According to a dielectric-dependent hybrid with spin–orbit coupling, the interface of LaYO₃ with PbZrO₃ on a (001) BaSnO₃ substrate (remark: this method failed a lab check: barrier for electrons) has a conduction-band edge of PbZrO₃ above that of LaYO₃ of -2.542 eV.